Within DFT (PBEsol), wurtzite Al0.83Sc0.17N with compensating vacancies on 4.17% of the cation sites and compensating vacancies on 4.17% of the N sites (stress-free, one quasi-random Al38Sc8N46 cell, uniform polarization reversal through the layered hexagonal structure) is found to have a spontaneous polarization (half the charge switched along c) of 101.7 μC/cm².